Computed values

At the r2SCAN+rVV10 level, the etch step (*Si)2(*SiF)SiF + HF(g) → (*Si)(*SiF)SiF2 + *SiH (HF breaking the Si-Si back bond; biaxially strained by +2%) on Si(100)-(2×1), with one F on each dimer atom (1.23 nm² cell) shows a μ_⊥(TS) − μ_⊥(initial surface) per cell, positive toward the vacuum of 0.05 e Å, a net charge on the reacting F atom at the transition state from Hirshfeld population analysis of -0.06 e, a net charge on the reacting H atom at the transition state from Hirshfeld population analysis of 0.11 e and a change in outward dipole moment per cell from the initial surface to the adsorbed products of -0.04 e Å.

According to r2SCAN+rVV10, the etch step (*N)3Si(NH2) + HF(g) → (*N)3SiF + NH3(g) (HF replacing NH2) on β-Si3N4(10-10) surface with 4.5 NH2 groups and 4.5 NH groups per nm² (lateral cell size: 1.32 nm²) (remark: the saddle covers only a later part of the step) has a μ_⊥(TS) − μ_⊥(initial surface) per cell, positive toward the vacuum of 0.29 e Å.